Calculated properties

1. ZnMg₃Se₄ (P4̄3m), electron transport: r2SCAN+SOC Seebeck coefficient at 900 K (doping 1e+18 per cm³) -435 μV/K, Seebeck coefficient at 900 K (doping 1e+19 per cm³) -243 μV/K, Seebeck coefficient at 900 K (doping 1e+20 per cm³) -95 μV/K
2. Sn₂MgF₆ (P2₁/c), electron transport: r2SCAN+SOC Seebeck coefficient at 900 K (doping 1e+18 per cm³) -715 μV/K, Seebeck coefficient at 900 K (doping 1e+19 per cm³) -517 μV/K, Seebeck coefficient at 900 K (doping 1e+20 per cm³) -321 μV/K, Seebeck coefficient at 900 K (doping 1e+21 per cm³) -138 μV/K
3. Li2Nb4O11 (C2/m), electrons: HSE06+SOC Seebeck coefficient at 900 K (doping 1e+18 per cm³) -700 μV/K, Seebeck coefficient at 900 K (doping 1e+19 per cm³) -502 μV/K, Seebeck coefficient at 900 K (doping 1e+20 per cm³) -303 μV/K, Seebeck coefficient at 900 K (doping 1e+21 per cm³) -104 μV/K
4. GaCd₂AgS₄ (I4̄2m), electron transport: r2SCAN+SOC Seebeck coefficient at 900 K (doping 1e+18 per cm³) -415 μV/K, Seebeck coefficient at 900 K (doping 1e+19 per cm³) -225 μV/K, Seebeck coefficient at 900 K (doping 1e+20 per cm³) -82 μV/K
5. Al₅O₉B (Cmc2₁), hole carriers: r2SCAN+SOC (remark: The holes are so heavy that they may hop rather than move in bands, which the calculation assumes) Seebeck coefficient at 900 K (doping 1e+18 per cm³) 824 μV/K, Seebeck coefficient at 900 K (doping 1e+19 per cm³) 626 μV/K, Seebeck coefficient at 900 K (doping 1e+20 per cm³) 427 μV/K, Seebeck coefficient at 900 K (doping 1e+21 per cm³) 227 μV/K
6. cristobalite-like GeSe₂ (I4̄2d), hole carriers: HSE06+SOC Seebeck coefficient at 900 K (doping 1e+18 per cm³) 711 μV/K, Seebeck coefficient at 900 K (doping 1e+19 per cm³) 513 μV/K, Seebeck coefficient at 900 K (doping 1e+20 per cm³) 324 μV/K, Seebeck coefficient at 900 K (doping 1e+21 per cm³) 167 μV/K
7. AuO (C2/c), electron transport: HSE06+SOC Seebeck coefficient at 900 K (doping 1e+18 per cm³) 20 μV/K, Seebeck coefficient at 900 K (doping 1e+19 per cm³) 15 μV/K, Seebeck coefficient at 900 K (doping 1e+20 per cm³) -30 μV/K, Seebeck coefficient at 900 K (doping 1e+21 per cm³) -112 μV/K
8. Bi₂Se₂S (R3m), electron transport: HSE06+SOC Seebeck coefficient at 900 K (doping 1e+18 per cm³) -140 μV/K, Seebeck coefficient at 900 K (doping 1e+19 per cm³) -222 μV/K, Seebeck coefficient at 900 K (doping 1e+20 per cm³) -117 μV/K
9. Ba3Ga3TaSi2O14 (P321), holes: r2SCAN+SOC (remark: The holes are so heavy that they may hop rather than move in bands, which the calculation assumes) Seebeck coefficient at 900 K (doping 1e+18 per cm³) 821 μV/K, Seebeck coefficient at 900 K (doping 1e+19 per cm³) 622 μV/K, Seebeck coefficient at 900 K (doping 1e+20 per cm³) 424 μV/K, Seebeck coefficient at 900 K (doping 1e+21 per cm³) 227 μV/K
10. TaAgO₃ (R3c), hole carriers: HSE06+SOC Seebeck coefficient at 900 K (doping 1e+18 per cm³) 896 μV/K, Seebeck coefficient at 900 K (doping 1e+19 per cm³) 698 μV/K, Seebeck coefficient at 900 K (doping 1e+20 per cm³) 500 μV/K, Seebeck coefficient at 900 K (doping 1e+21 per cm³) 302 μV/K
11. K6Si2O7 (P21/c), electrons: HSE06+SOC Seebeck coefficient at 900 K (doping 1e+18 per cm³) -543 μV/K, Seebeck coefficient at 900 K (doping 1e+19 per cm³) -346 μV/K, Seebeck coefficient at 900 K (doping 1e+20 per cm³) -163 μV/K
12. La3Ge3Cl2 (C2/m), holes: HSE06+SOC Seebeck coefficient at 900 K (doping 1e+18 per cm³) -26 μV/K, Seebeck coefficient at 900 K (doping 1e+19 per cm³) -26 μV/K, Seebeck coefficient at 900 K (doping 1e+20 per cm³) -27 μV/K, Seebeck coefficient at 900 K (doping 1e+21 per cm³) -37 μV/K
13. SnGe2Si (I-42d), holes: HSE06+SOC Seebeck coefficient at 900 K (doping 1e+18 per cm³) 499 μV/K, Seebeck coefficient at 900 K (doping 1e+19 per cm³) 399 μV/K, Seebeck coefficient at 900 K (doping 1e+20 per cm³) 218 μV/K, Seebeck coefficient at 900 K (doping 1e+21 per cm³) 86 μV/K
14. Ca₄Sb₂Te (I4̄2d), hole carriers: r2SCAN+SOC Seebeck coefficient at 900 K (doping 1e+18 per cm³) 567 μV/K, Seebeck coefficient at 900 K (doping 1e+19 per cm³) 372 μV/K, Seebeck coefficient at 900 K (doping 1e+20 per cm³) 193 μV/K, Seebeck coefficient at 900 K (doping 1e+21 per cm³) 61 μV/K
15. Ga2TeSe4 (I4/m), holes: r2SCAN+SOC Seebeck coefficient at 900 K (doping 1e+18 per cm³) 749 μV/K, Seebeck coefficient at 900 K (doping 1e+19 per cm³) 551 μV/K, Seebeck coefficient at 900 K (doping 1e+20 per cm³) 355 μV/K, Seebeck coefficient at 900 K (doping 1e+21 per cm³) 177 μV/K
16. SrLa3MgAlO8 (Amm2), holes: r2SCAN+SOC Seebeck coefficient at 900 K (doping 1e+18 per cm³) 823 μV/K, Seebeck coefficient at 900 K (doping 1e+19 per cm³) 625 μV/K, Seebeck coefficient at 900 K (doping 1e+20 per cm³) 427 μV/K, Seebeck coefficient at 900 K (doping 1e+21 per cm³) 233 μV/K
17. NaOH·H2O (Pbca), holes: r2SCAN+SOC (remark: The holes are so heavy that they may hop rather than move in bands, which the calculation assumes) Seebeck coefficient at 900 K (doping 1e+18 per cm³) 930 μV/K, Seebeck coefficient at 900 K (doping 1e+19 per cm³) 731 μV/K, Seebeck coefficient at 900 K (doping 1e+20 per cm³) 533 μV/K, Seebeck coefficient at 900 K (doping 1e+21 per cm³) 334 μV/K
18. GaCuCl₄ (P4̄2c), electron transport: HSE06+SOC Seebeck coefficient at 900 K (doping 1e+18 per cm³) -548 μV/K, Seebeck coefficient at 900 K (doping 1e+19 per cm³) -351 μV/K, Seebeck coefficient at 900 K (doping 1e+20 per cm³) -168 μV/K
19. Sn(AsO4)F (Pnma), holes: HSE06+SOC Seebeck coefficient at 900 K (doping 1e+18 per cm³) 802 μV/K, Seebeck coefficient at 900 K (doping 1e+19 per cm³) 603 μV/K, Seebeck coefficient at 900 K (doping 1e+20 per cm³) 405 μV/K, Seebeck coefficient at 900 K (doping 1e+21 per cm³) 210 μV/K
20. nadorite (PbSbO₂Cl), electron transport: HSE06+SOC Seebeck coefficient at 900 K (doping 1e+18 per cm³) -507 μV/K, Seebeck coefficient at 900 K (doping 1e+19 per cm³) -311 μV/K, Seebeck coefficient at 900 K (doping 1e+20 per cm³) -137 μV/K
21. Ba3Sc2O5Se (P4/mmm), electrons: HSE06+SOC Seebeck coefficient at 900 K (doping 1e+18 per cm³) -610 μV/K, Seebeck coefficient at 900 K (doping 1e+19 per cm³) -413 μV/K, Seebeck coefficient at 900 K (doping 1e+20 per cm³) -228 μV/K, Seebeck coefficient at 900 K (doping 1e+21 per cm³) -85 μV/K
22. V₄Ca₆BaO₁₇ (R3̄m), electron transport: r2SCAN+SOC (remark: The electrons are so heavy that they may hop rather than move in bands, which the calculation assumes) Seebeck coefficient at 900 K (doping 1e+18 per cm³) -866 μV/K, Seebeck coefficient at 900 K (doping 1e+19 per cm³) -667 μV/K, Seebeck coefficient at 900 K (doping 1e+20 per cm³) -469 μV/K, Seebeck coefficient at 900 K (doping 1e+21 per cm³) -268 μV/K
23. KCdN₃O₆ (R3), electron transport: HSE06+SOC (remark: The electrons are so heavy that they may hop rather than move in bands, which the calculation assumes) Seebeck coefficient at 900 K (doping 1e+18 per cm³) -874 μV/K, Seebeck coefficient at 900 K (doping 1e+19 per cm³) -676 μV/K, Seebeck coefficient at 900 K (doping 1e+20 per cm³) -477 μV/K, Seebeck coefficient at 900 K (doping 1e+21 per cm³) -277 μV/K
24. SrGeO3 (Pm-3m), holes: HSE06+SOC Seebeck coefficient at 900 K (doping 1e+18 per cm³) 831 μV/K, Seebeck coefficient at 900 K (doping 1e+19 per cm³) 633 μV/K, Seebeck coefficient at 900 K (doping 1e+20 per cm³) 435 μV/K, Seebeck coefficient at 900 K (doping 1e+21 per cm³) 240 μV/K